Simulation summary

Task: estimate the HSE06 result for Sr2ScFe3O9 (No. 164) (fixed Sr2LaFe3O9 cell).
Answer: calculated band gap 0.00 eV

Task: estimate the HSE06 result for Co4Al3Si (No. 123) (2.5 GPa).
Answer: calculated band gap 0.00 eV

Task: estimate the LDA (VWN) result for La5As4Bi (I4/mmm).
Answer: calculated band gap 0.00 eV

Task: estimate the r²SCAN0 result for C6H6Br2As2O (No. 2).
Answer: calculated band gap 1.58 eV

Q: What does PBEsol give for In3B2SbAs4 (No. 44) (-2.4% [100] uniaxial strain)?
A: The calculated band gap is 0.00 eV.

Measurements on Ar (solid, Fm-3m) at ambient pressure find a band gap of 14.16 eV (4.2 K, exciton absorption series limit).
Task: estimate the PBEsol+D3 result for Ar (Fm-3m) (at 2 GPa).
Answer: calculated band gap 8.94 eV

Q: What does r2SCAN give for Co6AlGa (P4/mmm) (+1.5% biaxial strain in the (110) plane, other dimensions held)?
A: The calculated band gap is 0.00 eV.

Q: What does PBEsol give for BaAgNiAl5 (C2)?
A: The calculated band gap is 0.00 eV.

Q: What does r2SCAN give for CrP2Se6 (No. 146) (+3% biaxial strain parallel to (0001))?
A: The calculated band gap is 0.00 eV.

Q: What does GW (G0W0@r²SCAN) give for C10H24Cu2N4O8 (No. 2) (8 GPa) (remark: not the ground state)?
A: The calculated band gap is 4.10 eV.

Q: What does PBEsol give for ordered Zr0.5Ti0.5WC2 (No. 12)?
A: The calculated band gap is 0.00 eV.

Task: estimate the r2SCAN result for Ta3WO6 (No. 146).
Answer: calculated band gap 0.00 eV

Q: What does rev-vdW-DF2 give for Cd2Al2Se3Te2 (No. 164)?
A: The calculated band gap is 0.91 eV.

Q: What does r2SCAN give for ZrVMo2N4 (No. 2)?
A: The calculated band gap is 0.00 eV.

Q: What does DD-r²SCANH give for thiourea (CH4N2S) phase VI?
A: The calculated band gap is 6.03 eV.

Task: estimate the optB88-vdW result for Mg2IrZnO6 (No. 146) ([11-20], [0001] shear strain component = +1.5%).
Answer: calculated band gap 0.00 eV

Q: What does BLYP give for ordered Ca3Sn0.5Si0.5O (No. 123) (+2.4% biaxial strain parallel to (110))?
A: The calculated band gap is 0.00 eV.

Q: What does MS0 give for TaPCl (No. 8) (-1% biaxial strain parallel to (001))?
A: The calculated band gap is 0.00 eV.

Q: What does HSE06 give for Sc3CoAg2 (No. 65) (+2.4% biaxial strain parallel to (001))?
A: The calculated band gap is 0.00 eV.

Task: estimate the B3LYP result for Cs2AgCoCl6 (No. 164) (fixed Rb2AgCoCl6 cell).
Answer: calculated band gap 2.75 eV

Q: What does HSE06 give for Hf3NbO8 (No. 65) (+2% [001] uniaxial strain) (remark: doubtful: a missing or small moment may come from starting with too little spin, or none)?
A: The calculated band gap is 0.00 eV.

Q: What does PBEsol give for BaSrGeAs2 (No. 4) (+1.5% (001) biaxial strain, out-of-plane dimension fixed)?
A: The calculated band gap is 0.54 eV.

Q: What does LDA give for C4F12O5Sb2 (No. 15)?
A: The calculated band gap is 4.03 eV.

Task: estimate the r2SCAN result for YWO4 (No. 65).
Answer: calculated band gap 0.00 eV